vacuum-separated HfO2 (001) slab containing 6 cation planes and constructed from the tetragonal structure (space group P42/nmc), orientation given for a 3.6 × 3.6 × 5.2 Å bulk cell, top and bottom each with 1 × (O exchanged for 2 F) per 25 Å² / one-shot HSE06 on r2SCAN+rVV10 orbitals and geometries (remark: not checked against measurements; the film left that phase as it relaxed, and what it became depends on the search; the bare film is only metastable) / formation energy of the F-substituted slab from the clean slab and HF with loss of H2O, per O replaced by 2 F (negative if favourable) -2.889 eV
free-standing wurtzite (P6_3mc) AlN(0001) slab with 6 cation layers, 2×2 cell (33 Å²), adsorbed ion pairs at 4 per cell, F⁻ on the positive face, H⁺ on the negative face / LDA on r2SCAN+rVV10 geometries (remark: not checked against measurements; unsure, as the film's gap is nearly or fully closed in r2SCAN+rVV10; includes the effect of the field from its faces' net charge; the bare film is only metastable) / reaction energy relative to the bare film per pair of charges added to the surfaces, with uptake of HF (negative if favorable) -3.921 eV
vacuum-separated ZrO2 (110) slab containing 6 cation planes and constructed from the tetragonal structure (space group P42/nmc), top and bottom surfaces each with 2 HCl added per 26 Å², Miller indices of the 3.6 × 3.6 × 5.2 Å cell / r2SCAN on r2SCAN+rVV10 geometries (remark: not checked against measurements; the bare film is only metastable; it may have no barrier to the lower form; only metastable) / binding energy per adsorbed HCl relative to the pristine film (negative for favorable binding) -1.542 eV
vacuum-separated Hf0.5Zr0.5O2 (001) slab containing 2 cation planes and constructed from the tetragonal structure (space group P42/nmc), indices defined for lattice constants 3.6, 3.6, 5.2 Å, hafnium and zirconium occupying alternate planes, double-sided adsorption with 2 H2O per side in a 26 Å² cell / r2SCAN on r2SCAN+rVV10 geometries (remark: the same calculation in r2SCAN+rVV10 missed its lab check; it may have no barrier to the lower form; the bare film was held to its symmetry; only metastable) / binding energy per adsorbed H2O relative to the pristine film (negative for favorable binding) -1.068 eV
free-standing θ-Al2O3(001) slab (C2/m) with 6 cation layers, 2×1 slab supercell, top and bottom each binding 2 H2O per 34 Å² cell, (hkl) in the 11.8 × 2.9 × 5.6 Å setting / r2SCAN+rVV10 (remark: this method missed its lab check) / binding energy per adsorbed H2O relative to the pristine film (negative for favorable binding) -2.645 eV